1. C in Fd-3m, Ag on C's site, charge 0, spin 3/2, about Td symmetry, nucleus: C with 4 C at 1.49 to 1.56 Å, 2.58 Å from the atom with the most spin, mean of 12 alike: r2SCAN on HSE06 geometries (remark: in a test radical the isotropic part was over 25% off the all-electron value) ¹³C isotropic hyperfine parameter a_iso -5.24 MHz, ¹³C anisotropic hyperfine parameter b (A∥ = a + 2b) 0.58 MHz
2. 4H-SiC in P6_3mc, No. 186, molybdenum interstitial defect (Mo_i), 4H polytype, charge +3, spin 3/2, about C3v symmetry, nucleus: C with 4 Si at 1.84 to 1.90 Å, 3.97 Å from the atom with the most spin, mean of 3 alike: hybrid DFT (HSE06) (remark: the ground state is unsure) ¹³C isotropic hyperfine parameter a_iso 4.66 MHz, ¹³C anisotropic hyperfine parameter b (A∥ = a + 2b) 0.90 MHz, Voronoi spin population of the atom 0.021 electrons, integrated s spin density inside the atomic PAW sphere 0.002 electrons, p-projected spin magnetization within the atom's PAW sphere 0.012 electrons